Simulation summary

* AgAuCuTaTe4 [P222]: r²SCAN volume per atom 30 Å³ per atom
* beta-cristobalite O2Si [I-42d], strained +3% in shear between [110] and [001]: non-SCC DFTB (tight binding) elastic strain energy 1.009 meV/atom, tangential stress 0.779 GPa
* CsErS2 [R-3m], -2.4% biaxial strain parallel to (0001): PBEsol+SOC magnetic moment 0.7 μ_B/atom
* Al5As2P3 [R3m], +1.5% biaxial strain parallel to (0001): GGA-PBEsol minimum optical phonon frequency ω_min at the Γ point (imaginary modes negative) 59.27 1/cm, average ε∞ 8.840, n∞ (orientational average) 2.973, signed birefringence (nε − nω) -0.030
* Ga4O10Pb3Sr [P1]: GGA-PBEsol conduction-band effective mass 0.40 m_e
* BPd2 [Pnnm]: r²SCAN minimum optical phonon frequency ω_min at the Γ point (imaginary modes negative) 94.42 1/cm
* GeSSeSr [P4/mmm]: PET-MAD-S 1.6 (machine-learned potential) volume per atom 26 Å³ per atom
* Ge2SiSn [Fmm2], ε_biax = +4.5% in the (010) plane, all other strains zero: HSE calculated band gap 0.0 eV
* BiO4Y [C2/c]: r2SCAN+rVV10 E_f -2.3 eV atom⁻¹
* Al2GaIn5O12 [P1]: r²SCAN lattice parameter a 6.094 Å, lattice constant b 6.118 Å, lattice parameter c 6.148 Å, ρ_calc 6.451 g/cm3, ⟨dNN⟩ 1.969 Å, minimum distance from O to its nearest neighbors 1.890 Å
* AlGaIn2Sb4 [I-4]: rev-vdW-DF2 calculated band gap 0.0 eV
* PtTaTiW [F-43m]: rSCAN density of states within about 0.2 eV of the Fermi energy 0.908 states/eV per atom, average band velocity magnitude at EF 3.382 10⁵ m/s
* CuIn2PtTi2 [P-6m2]: LDA density of states within about 0.2 eV of the Fermi energy 0.766 states/eV per atom
* LiCu2VSe3S [Cm]: LDA (remark: doubtful) average ε∞ 6.847, n∞ (orientational average) 2.617
* ZB InP, strained +1.8% in shear between [001] and [110]: r²SCAN calculated band gap 1.0 eV; vs experiment: unstrained InP (F-43m): band gap 1.3 eV (300 K)
* Nb2W [I4/mmm]: GGA-PBEsol volume per atom 17 Å³ per atom
* AgHf2In [P4/mmm]: HSE volume per atom 21 Å³ per atom
* Ir2O3 [R-3c]: GGA-PBEsol volume per atom 11 Å³ per atom
* Rh2NiZn4 [I4/mmm]: HISS density of states within about 0.2 eV of the Fermi energy 0.123 states/eV per atom
* N5Sc3Y2 [I4/mmm]: PET-OMAD-S (machine-learned potential) minimum optical phonon frequency ω_min at the Γ point (imaginary modes negative) 119.2 1/cm
* W3Rh2Pt [P4/mmm]: r²SCAN (remark: doubtful) c-axis Drude plasma frequency 4.416 eV
* Mg3Sb2O8 [R-3m]: GGA-PBEsol volume per atom 12 Å³ per atom
* As2Ga3InPSb [Pm]: HSE E_f -0.3 eV atom⁻¹
* GeHfO4 [Pmmm]: r²SCAN (remark: doubtful: two programs disagree under PBEsol) average κL at room temperature 7.716 W m-1 K-1, isotopically pure lattice thermal conductivity κ_pure at room temperature, averaged over x, y and z 7.760 W m-1 K-1